Calculated properties

Ba₂CaWO₆ (space group I4/m), Ca-on-W antisite; r2SCAN with HSE06 band edges; unpaired electrons (charge 0): 2
CaB₁₂H₁₂ (space group C2/c), electrons in the conduction band; r2SCAN+SOC; Seebeck coefficient at 300 K (doping 1e+21 per cm³): -27 μV/K